ScInAl2O6 (Cm) / r2SCANh / theoretical E_g: 5.1 eV
cubic Sr2ZrTiO6 (Fm-3m) / WC / E_form: -3.3 eV/atom
antimony trisulfide, 2D sheet / DFT (PBEsol) / ionisation energy: 6.1 eV
cubic niobium carbide, neutral Nb-site vacancy, Nb-rich case, periodic cell with 54 atoms / r2SCAN meta-GGA / defect formation enthalpy ΔH_f: 4.1 eV